Simulation summary

When a Mn atom occupying a Ge lattice site in tetragonal germanium oxide (charge -1, spin 2, about D2h symmetry, nucleus: Mn with 6 O at 1.92 to 2.04 Å, part of the defect and with the most spin) is calculated with HSE (remark: transition-metal guests' couplings missed their lab check; the orbital term is left out, and may be large), the smallest-magnitude principal value of the ⁵⁵Mn hyperfine tensor is -65.4 MHz, the ⁵⁵Mn principal HFCC A_ii (intermediate in magnitude) is -168 MHz, the strongest principal component of the manganese-55 hyperfine interaction is -168 MHz and the core contribution to the isotropic hyperfine coupling A_iso(⁵⁵Mn) is -241 MHz.